Compound; Space group; System; Functional; Remark; Result
Ir(hfac)(CO)2 adsorbed on Ir(111) precovered with 1.2 hfac per nm²; -; 1.61 nm² cell, hfac: hexafluoroacetylacetonate; rev-vdW-DF2; -; "minimum Ir(ads)-Ir(surf) bond distance 2.60 Å; smallest bond length between C of the adsorbate and Ir of the surface 1.94 Å; adsorbate Ir–C bond length 2.07 Å; longest C–O bond in the adsorbed species 1.28 Å; longest Ir–O bond in the adsorbed species 2.05 Å; d_max(C-C) within the adsorbate 1.54 Å"
GaAs (gallium arsenide); -; Ga–O defect pair (Ga_As–O_As), charge +1; DFT-r2SCAN; the ground state's spin is unsure; "QTAIM charge of a single Ga atom 1.1 Å away from the defect centre 0.68 e; QTAIM charge of a single Ga atom 1.9 Å away from the defect centre 0.00 e; QTAIM charge of a single Ga atom 2.7 Å away from the defect centre 0.91 e; QTAIM charge of a single As atom 3.2 Å away from the defect centre -0.63 e; mean Bader charge per atom for 2 As atoms lying 3.3 Å from the defect center -0.67 e; QTAIM charge of a single Ga atom 3.4 Å away from the defect centre 0.49 e"
4H-SiC; P6_3mc, no. 186; B–Mg defect pair (B_C–Mg_Si), on the quasi-cubic site of C and the quasi-cubic site of Si, net spin 1 μB at charge -2 and 0 μB at charge -3; DFT-HSE06; the pair isn't bound at some charges; "ΔQ (-2/-3) 0.71 amu^½ Å; largest single-atom relaxation between charge states -2 and -3 0.05 Å"
NiCp(NO) adsorbed on Al-terminated Ni2Al3(10-11); -; -; rev-vdW-DF2; some starts fell apart, so it may be short-lived; "ΔZPE of adsorption -0.04 eV; Bader net charge Q_ads -2.70 e; ΔΦ upon adsorption (1 adsorbate per 1.21 nm²) 0.22 eV; maximum harmonic vibrational wavenumber of the adsorbate 3158 1/cm"
amorphous ternary oxide containing gallium and zinc in a mole ratio of 1 to 5; -; "Zn atom (neighbours O at 1.90, 1.95 and 2.09 Å; H at 1.64 Å; nearest metal Zn at 2.92 Å; 1.64 Å from the defect) at an O vacancy holding one H (charge +1; as H on metal; the missing O was bonded to 5 Zn; nearest metals Zn at 1.9 Å, Zn at 2.3 Å, Zn at 2.3 Å, Zn at 2.4 Å and Zn at 2.7 Å)"; DFT-r2SCAN; "not checked against measurements; a learned potential made the glass; without the cell's charged background, about 0.2 eV higher per unit of positive charge; with the core hole its sign may differ"; "Zn 1s XPS binding energy shift (initial-state approximation) referenced to the mean of all Zn sites in the defect-free film 0.57 eV; initial-state zinc 1s core-electron binding energy minus that of the same atom without the defect 0.39 eV"
hexagonal TaSi2 (tantalum silicide); P6_222, no. 180; interstitial Fe (Fe_i) diffusion; DFT-r2SCAN; not checked against measurements; "migration energy along [001] 2.47 eV; activation energy for migration in three dimensions 2.58 eV; transition-state solution energy of Fe, highest saddle, vs. elemental bulk Fe 4.46 eV"
amorphous In-Zn oxide (In:Zn = 5:1); -; "O atom (of a hydroxyl; neighbours In at 2.18 Å (which has 6 O), In at 2.19 Å (5 O), In at 2.32 Å (6 O); H at 0.983 Å; 0.98 Å from the defect) at interstitial H (charge +1; as a hydroxyl; nearest metals Zn at 2.3 Å, In at 2.4 Å, In at 2.4 Å, In at 2.6 Å and In at 3.7 Å)"; LAK on r²SCAN geometries; "such values missed their lab check; a learned potential made the glass"; "¹⁷O quadrupole coupling constant (C_Q) -4.81 MHz; asymmetry ηQ of the quadrupole coupling tensor 0.49"
regular Si atom (as a self-trapping site) near the interface of HfO2/SiO2 on Si(001) (model 2); -; 1.9 Å into the amorphous SiO2 from interface 1, the upper (001) face of Si against SiO2, at a site bonded to 4 O; HISS; "one site in one model; shallow levels aren't counted"; charge state stable for all Fermi levels in the Si band gap 0.00 e
Mg3CdTe4; P-43m; Sc on Mg's site, an ordered alloy, in the growth that favours it most, with chemical potentials relative to the elements of -2.06 eV for Sc and -1.02 eV for Mg; r²SCAN+rVV10 with HSE06 band edges; not checked against measurements; "formation energy E_f of the defect with charge +1 for a Fermi level at the top of the valence band -0.66 eV; formation energy E_f of the defect with charge -1 for a Fermi level at the top of the valence band 4.99 eV; formation energy with the Fermi level at midgap 0.71 eV"
sublimation 1/3 Ga3(CH2SiMe3)6(N3)3(s) → GaC8H22N3Si2(g) (CH2SiMe3 has SMILES C[Si](C)(C)[CH2-]); -; molecular crystal, space group P-1, 2 formula units per primitive cell; PBE0-D4//rev-vdW-DF2; the same calculation in rev-vdW-DF2 missed its lab check on differences between like compounds; "ΔE_sub (static, no vibrations) 150.8 kJ/mol; ΔH_sub(298 K) estimated as ΔE_static − 2RT 145.8 kJ/mol"
bixbyite In2O3; Ia-3; Zn on In's site next to Zr on In's site, charge +1, spin 1/2, on the In site with 6 O at a mean 2.19 Å and the In site with 6 O at a mean 2.19 Å, about C1 symmetry, nucleus: O with 1 Zn at 2.05 Å and 3 In at 2.19 to 2.24 Å, 2.86 Å from the atom with the most spin; DFT-HSE06; -; "smallest-magnitude principal value of the ¹⁷O hyperfine tensor 3.18 MHz; intermediate-magnitude principal value of the ¹⁷O hyperfine tensor 3.47 MHz; oxygen-17 hyperfine interaction tensor eigenvalue farthest from zero -19.0 MHz; A_iso^core(¹⁷O) 6.21 MHz"
H interstitial near the interfaces of a Hf0.5Zr0.5O2/SiO2/Si(001) gate stack; -; 0.6 Å into the amorphous SiO2 from interface 2, the first interface of SiO2 with Hf0.5Zr0.5O2, bonded to 1 O at charge +1, bonded to 1 Hf at charge -1, Fermi level at the VBM of Si, against H2 molecules; HISS; "one site in one model; its depth differs with its charge; not checked against measurements"; ΔHf (q = -1) 0.82 eV
α-Al2O3; R-3c, no. 167; Al-site Cr (Cr_Al), charge -1, spin 2, about C1 symmetry, nucleus: Al with 6 O at 1.86 to 1.99 Å, 3.46 Å from the atom with the most spin; PBEsol on HSE06 geometries; the isotropic part lacks core polarization; "isotropic ²⁷Al HFCC 3.94 MHz; axial part b of the aluminum-27 hyperfine interaction (A∥ = A_iso + 2b) 0.61 MHz"
(110)-oriented silicon in which every top surface atom carries one H atom; -; "etch step (*Si)(*SiH)SiF2 + HF(g) + HF(g) → (*Si)SiF3 + *SiH2 + HF(g) (HF breaking the Si-Si chain bond, with a second HF as the proton's relay; once the site has reacted with 1 HF), 1.25 nm² cell"; RPBE//r²SCAN+rVV10; "r2SCAN+rVV10 missed its lab check on barriers; a lower path may exist; other bonds change too"; "activation energy Ea with respect to the adsorbed reactant state 1.83 eV; saddle-point energy relative to the separated-reactant asymptote 1.56 eV; reverse activation energy relative to the adsorbed products 1.80 eV"
the gas-phase abstraction WH2Cp2 + CF3 → WHCp2 + CHF3; -; -; ωB97X-D3(BJ); -; "length of the reacting W–H bond in the first reactant 1.70 Å; BO_Mayer(W–H) of the reacting bond in reactant 1 0.90; q(W) (Hirshfeld, reactant 1) 0.17 e"
fluorinated beta-phase Ga2O3(010) carrying 2.9 on-top F and 8.7 bridging F per nm²; -; etch step *GaF3 + *O + HF(g) + H2O(g) → *GaF3-F + *O-H + H2O(g) (HF splitting its H-F bond over GaF3 and O, with H2O as the proton's relay), 1.37 nm² cell; r²SCAN+rVV10; "the saddle covers only a later part of the step; the surface is metastable, as it has a lower form"; change in outward dipole moment per cell from the initial surface to the transition state 0.02 e Å
(101) surface of α-cristobalite SiO2 with 4.9 Q³ silanols/nm²; -; "band of the antisymmetric Hf-N stretch of N bonded to two C and Hf (mixed with the rock of CH3 bonded to N; bend of OH bonded to Hf and Si; one mode per cell) at the reacting site after the step B-O-H* + Hf(NMe2)4 → B-O-Hf(NMe2)3* + HNMe2 (earlier: BCl3 binds at O-H and loses Cl as HCl, then H2O replaces the grafted group's Cl with OH, releasing HCl (twice)), 1.6 nm² cell"; rev-vdW-DF2; the product may have lower forms; average interatomic distance in the bonds that stretch 2.042 Å
amorphous ternary oxide containing indium and zinc in a mole ratio of 2 to 1; -; "In atom (bonded to 5 O; 3.12 Å from the defect) at interstitial H (charge -1; as H on metal; nearest metals Zn at 1.7 Å, In at 1.9 Å, In at 2.7 Å, In at 3.1 Å and In at 3.2 Å)"; HSE06 on r²SCAN geometries; "such values missed their lab check, which had only other elements; a learned potential made the glass; usually not the lowest form at this charge"; ¹¹⁵In quadrupole coupling C_Q (eQV_zz/h) 56 MHz
cubic SrTiO3 (Pm-3m) containing 1.0×10²¹ cm⁻³ substitutional Cl on O sites (2.08% site fraction); -; periodic array of neutral dopants, at the undoped r2SCAN lattice, no spin-orbit coupling; HSE06 on r²SCAN geometries; "this method missed its lab check; forms that distort the whole host were lower"; calculated energy gap change due to doping, between the band edges of host character 0.078 eV
missing C atom near the SiO2/4H-SiC(1-100) interface; -; 0.2 Å into the 4H-SiC from interface 2, at a site bonded to 1 O + 3 Si; DFT-HSE06; "one site in one model; one charge is only metastable; the defect moves or rebonds away from this site; includes a wider rearrangement of the stack; this method missed its lab check"; "trap energy ET − EV for the 0/-2 transition, with respect to the a-SiO2 valence band 6.34 eV; (0/-2) charge transition level below the CBM of amorphous SiO2 1.13 eV; E(-1/-2) − EV in terms of the 4H-SiC valence band edge 3.63 eV; -1/-2 charge-transition level with respect to the 4H-SiC CBM, positive below it -0.49 eV; trap energy ET − EV for the -1/-2 transition, with respect to the a-SiO2 valence band 6.12 eV; (-1/-2) charge transition level below the CBM of amorphous SiO2 1.35 eV"
nickel interstitial in amorphous WO3; -; charge +2, mean over cells; PBEsol on r²SCAN geometries; "not checked against measurements; a learned potential made the glass"; ΔE‡ for 10 Å migration from the lowest-energy site 1.85 eV
cubic RuSi (ruthenium silicide); Pm-3m, no. 221; vacancy-mediated Sb diffusion, on Si's site, paired with a vacancy of Si; DFT-r2SCAN; this method missed its lab check; extrinsic diffusion activation energy (fixed vacancy concentration) 2.26 eV
amorphous multicomponent oxide with In, Ga and Zn cations in a mole ratio of 1:1:4; -; O atom (of those within 4 Å) whose 1s level changes most at an O vacancy (charge 0); LAK with a full core hole on r²SCAN geometries; "such values missed their lab check; a learned potential made the glass; some sites may ionize in a larger cell; some sites include a lasting rearrangement of the glass"; "mean O K-edge absorption onset over the 3 sites bonded to 1 In, 1 Ga and 2 Zn (cross-section threshold 0.25 Mb, 1 eV broadening, calibrated to the measured ZnO peak) 531.67 eV; onset energy E_onset of the O K absorption edge at 0.25 Mb (average of the 5 sites with a first coordination shell of 4 Zn, 1 eV broadening, calibrated against the measured ZnO peak) 531.78 eV; O K-edge XAS centroid (528–548 eV, 1 eV broadening, calibrated to the measured ZnO peak, averaged over 25 sites) 538.49 eV; normalized first moment of the O K-edge XAS over 528–548 eV (1 eV broadening, energy axis aligned to the experimental ZnO peak, lowest of 25 sites) 537.80 eV; centre of gravity of the oxygen K-edge X-ray absorption from 528 to 548 eV, with 1 eV broadening and the energy scale set by the measured ZnO peak, largest of 25 site values 538.81 eV; 1σ spread of the O K-edge absorption centroid over 25 sites 0.23 eV"
pristine platinum (111) substrate; -; "W atom (in Cl4W; bonded to 4 Cl, and to 3 Pt of the surface) of the adsorbed product of the step WCl5 → WCl4* + Cl*, coverage 0.94 per nm²"; r²SCAN ΔSCF on r²SCAN+rVV10 geometries; "not checked against measurements; the program warned about the relaxation's electronic state; the product may have lower forms; less sure for a transition metal in a compound"; "W 4f7/2 BE shift from W with 6 bonded F neighbors in WF6 vapor (WF of the adsorbate-free surface added) -7.03 eV; initial-state W 4f7/2 binding energy shift (vs. W bound to 6 F in gaseous WF6, work function of the adsorbate-free surface added) -2.59 eV; final-state (FS) term of the W 4f7/2 CLS (ref. W bound to 6 F in WF6 gas, adsorbate-free surface WF added) -4.44 eV"
post-abstraction complex for RhH(CO)4 + O → Rh(CO)4 + OH (gas phase); -; triplet; ωB97X-D3(BJ); -; "molar entropy at 298 K and 1 bar referenced to the isolated reactants -80.7 J/(mol K); additional inter-reactant Rh–O bond distance 2.04 Å; Rh–O Mayer BO (additional inter-reactant bond) 0.82; Hirshfeld charge of the first reactant fragment 0.45 e; integrated spin density on the atoms of reactant 1 1.69"
non-crystalline MgSiO3; -; one Kr atom, at one cell's bottleneck, in a ring of 3 Mg, 3 Si and 6 O atoms, centred 1.19 Å from the nearest atom of the undisturbed glass, closest contact Kr to Mg 2.59 Å, at the transition state; r²SCAN+rVV10; "a learned potential made the glass; bonds of the glass change; a lower path may be missing"; "highest harmonic vibrational wavenumber of the guest in the rigid glass 190 1/cm; rigid-host harmonic frequency ω of guest mode 2 (in descending order of frequency) 170 1/cm"
reaction Zr(cyclo[CCHCHCHCH])(CH3)2(Cp)* → Zr(CH3)2(Cp)* + cyclo[CCHCHCHCH]* on Al-terminated D023-ZrAl3(110); -; -; RPBE//rev-vdW-DF2; no saddle was found on the path; Ea along the proposed path (from the adsorbed reactant) 0.56 eV
surface reaction Si2H6* → SiH3SiH2* + H* over NiSi(111) (Ni/Si termination) at an iPr-dad coverage of 0.6 per nm²; -; 1.54 nm² cell, iPr-dad: 1,4-diisopropyl-1,4-diazabutadiene; RPBE//rev-vdW-DF2; -; "Ea of the reverse step, with the products adsorbed apart as the reference 1.44 eV; saddle-point energy with respect to the gaseous reactant 0.48 eV"
amorphous ternary oxide containing gallium and zinc in a mole ratio of 5 to 1; -; "O atom (bonded to 2 Ga and 1 Zn; 3.31 Å from the defect) at an O vacancy holding one H (charge +1; as H on metal; the missing O was bonded to 2 Ga and 1 Zn; nearest metals Ga at 1.6 Å, Zn at 2.3 Å, Ga at 2.8 Å, Ga at 2.8 Å and Ga at 3.2 Å)"; DFT-r2SCAN; "such values missed their lab check; a learned potential made the glass"; "¹⁷O quadrupole coupling constant (C_Q) 5.88 MHz; asymmetry ηQ of the quadrupole coupling tensor 0.34"
N on O's site near the interface of amorphous HfO2 on amorphous SiO2; -; 0.7 Å into the amorphous HfO2 from interface 1, at a site bonded to 1 Hf + 1 Si; DFT-HSE06; "one site in one model; this method missed its lab check"; disproportionation energy U_eff for 2 D^q → D^(q+1) + D^(q−1), q = 0 -0.10 eV
gas-phase reaction Hf(MeCp)2(CH3)2 + Si(NH2)4 → Hf(MeCp)(CH3)2(NH2) + Si(NH2)3(cyclo[C(CH3)CHCHCHCH]); -; "second reactant: a molecular model of an amino group; surface modeled: silicon nitride"; ωB97X-D3(BJ); -; "internuclear distance of the reacting Si–N bond in the second reactant 1.72 Å; BO_Mayer(Si–N) of the reacting bond in reactant 2 1.18; net atomic charge of Si in the second reactant from Hirshfeld analysis 0.46 e"
free-standing ZrO2 slab (parent phase: antipolar orthorhombic Pbca, orientation: (211), cation layers: 5); -; indexed on a 10.1 × 5.3 × 5.1 Å cell, with 4 × (O replaced by NH) on each face per 91 Å² cell; PBEsol on r²SCAN+rVV10 geometries; "not checked against measurements; sensitive to the arrangement of H"; size of the vacuum-level shift from one face to the other 0.00 eV